## amorphous Ga-Zn oxide (Ga:Zn = 1:1), Ga atom (bonded to 5 O; 3.85 Å from the defect) at interstitial H (charge -1; as H on metal; nearest metals Zn at 1.6 Å, Zn at 1.7 Å, Ga at 3.2 Å, Ga at 3.2 Å and Ga at 3.5 Å)
LAK on r2SCAN geometries results
remark: such values missed their lab check; a learned potential made the glass; usually not the lowest form at this charge; includes a lasting rearrangement of the glass
⁷¹Ga quadrupolar coupling constant C_Q: 10.6 MHz